Simulation summary

crystal  system  method  remark  result
surface of dried amorphous SiO2, with exposed Si atoms under strain and 1.4 free OH per square nanometre  C atom (in C8H11O2Si; bonded to 2 C and Si) of reacted SiPh(OMe)3 (split into C8H11O2Si (on O) and CH3O (on Si)), 0.69 nm⁻² coverage  r2SCAN on r2SCAN+rVV10 geometries  one small patch, and a learned potential made the glass; the surface is metastable, as it has a lower form; other products may be lower  net Bader charge of the carbon atom in the ground state -0.58 e; Bader charge on core-ionised C, counting the hole's positive charge -1.48 e; extra electrons in the adsorbate's Bader volumes with the core hole relative to the ground state (overestimate of charge transfer) 0.07
bare Ir(111)  C atom (bonded to 3 H and Si; one of 2 alike) of intact adsorbed SiMe2(NMe2)2, coverage 0.98 per nm²  r2SCAN on r2SCAN+rVV10 geometries  -  net Bader charge of the carbon atom in the ground state -0.77 e; spread of the C 1s initial-state shifts across like atoms (highest minus lowest) 0.27 eV